Computed values

Formula & Symmetry & Method & Square of the largest thickness-shear coupling factor k [%] & max. e31,f (clamped film) [C m⁻²] & Maximum energy harvesting figure of merit [GPa] \\
\hline
Cu3Ga3SiSe8 & No. 81 & r2SCAN & 0.0 & 0.05 & 0.02 \\
CuAlTeS & No. 24 & r2SCAN & 0.0 & 0.04 & 0.02 \\
Li8N2Te & No. 109 & r2SCAN & 3.5 & 0.39 & 1.1 \\
As2O3 & No. 4 & r²SCAN+rVV10 and r²SCAN & 2.5 & 0.20 & 0.62 \\